At the OFR2 level, cubic Sr2CaRuO6 in Fm-3m, cubic (remark: not the ground state) shows a magnetic moment of 0.20 μB/atom.
At the r²SCAN level, a (001)-oriented film of MnBiSe2Br (around 13 angstroms thick, outermost bismuth swapped out for arsenic) shows a magnetic moment of 1.00 μB/atom.
According to rVV10, monoclinic VCl3 in C2/m, monoclinic has a magnetic moment of 0.50 μB/atom.
At the BEEF-vdW level, the (11-20) surface of Ni3Cu in R-3m (3.7 Å film) shows a magnetic moment of 0.51 μB/atom.
According to HSE12s, a (101)-oriented film of Nb2Pt (around 12 angstroms thick, outermost niobium swapped out for vanadium) has a magnetic moment of 0.20 μB/atom.
According to optPBE-vdW, the tetragonal CeCuOTe (101) surface in P4/nmm, tetragonal (11.1 Å thick) has a magnetic moment of 0.25 μB/atom.
According to GGA-PBEsol, orthorhombic ordered K0.5Rb0.5Co2Se2 in Cmmm, orthorhombic has a magnetic moment of 0.34 μB/atom.
According to r²SCAN, a (100)-oriented film of ScZr2Co (~9 Å thick, indexed on the ordered crystal's axes, outermost Co replaced by Fe) has a magnetic moment of 0.25 μB/atom.
At the GGA-PBEsol level, the rhombohedral Fe3Ni (0001) surface in R-3m, rhombohedral (5.7 Å thick) shows a magnetic moment of 2.18 μB/atom.
At the GGA-PBEsol level, the trigonal AgMnSe2 (11-20) surface in P-3m1, trigonal (5.6 Å thick) shows a magnetic moment of 1.00 μB/atom.
At the r²SCAN level, the triclinic VO2 (010) surface in P-1, triclinic (15.0 Å thick) shows a magnetic moment of 0.33 μB/atom.
According to vdW-DF2, the (010) surface of Ca2FeReO6 in P21/c (11.1 Å film) (remark: doubtful) has a magnetic moment of 0.30 μB/atom.
According to GGA-PBEsol, the (0001) surface of MgMn2F6 in R-3 (20.3 Å film) has a magnetic moment of 1.11 μB/atom.
According to HSE, the (100) surface of YFePdSi2 in I-4m2 (11.8 Å film) has a magnetic moment of 0.54 μB/atom.
According to HSE, the rhombohedral Ti2Pd2Sn (10-11) surface in R-3m, rhombohedral (11.1 Å thick) has a magnetic moment of 0.55 μB/atom.
According to MGGAC, the (110) surface of MnIrCoAl in F-43m (10.3 Å film) has a magnetic moment of 1.19 μB/atom.
At the HSEsol level, the orthorhombic TiVO4 (010) surface in Imm2, orthorhombic (3.8 Å thick) (remark: doubtful) shows a magnetic moment of 0.17 μB/atom.
According to HSE, the (11-20) surface of CoCu in R-3m (6.2 Å film) has a magnetic moment of 0.99 μB/atom.
According to r2SCAN+rVV10, the tetragonal RuCo2CuAl4 (100) surface in I4/mmm, tetragonal (9.8 Å thick) has a magnetic moment of 0.15 μB/atom.
At the HSE level, a (0001) film of CoNi3Cu2 (about 12 Å thick) (remark: doubtful: the run may have ended in a false, metastable or unconverged electronic or spin state) shows a magnetic moment of 0.72 μB/atom.
At the HSE level, tetragonal Cr2Pd4AgAu in I4/mmm, tetragonal (remark: doubtful: the cells may be in different spin or electronic states, so their differences needn't come from the stated change) shows a magnetic moment of 0.98 μB/atom.
At the GGA-PBEsol level, the tetragonal Sc5Co4Sn (110) surface in P4/mmm, tetragonal (6.5 Å thick) (remark: doubtful) shows a magnetic moment of 0.08 μB/atom.
At the HSE level, the trigonal NiAgCu4 (10-10) surface in P-3m1, trigonal (6.7 Å thick) shows a magnetic moment of 0.13 μB/atom.
According to MS0, MoCo3 in Pmmn has a magnetic moment of 0.60 μB/atom.
According to r²SCAN, the rhombohedral Ru2CoNi2Al3 (11-20) surface in R3m, rhombohedral (10.2 Å thick) has a magnetic moment of 0.44 μB/atom.
According to GGA-PBEsol, the (10-10) surface of LiCrSe2 in P-3m1 (9.5 Å film) has a magnetic moment of 0.75 μB/atom.
According to PBEsol+SOC, the (001) surface of TaV2N in C2/m (5.6 Å film) has a magnetic moment of 0.33 μB/atom.
At the GGA-PBEsol level, the orthorhombic W2MoVO8 (010) surface in Cmm2, orthorhombic (3.4 Å thick) shows a magnetic moment of 0.06 μB/atom.
According to optB86b-vdW, rhombohedral Co2AgAl4 in R-3m, rhombohedral has a magnetic moment of 0.16 μB/atom.
At the r²SCAN level, monoclinic BaPdMnGa in Cm, monoclinic shows a magnetic moment of 1.00 μB/atom.
At the HSE level, hexagonal Mn4NiAuN2 in P-6m2, hexagonal shows a magnetic moment of 1.65 μB/atom.
At the r²SCAN level, the rhombohedral MnFe3Ni (11-20) surface in R3m, rhombohedral (8.5 Å thick) shows a magnetic moment of 2.46 μB/atom.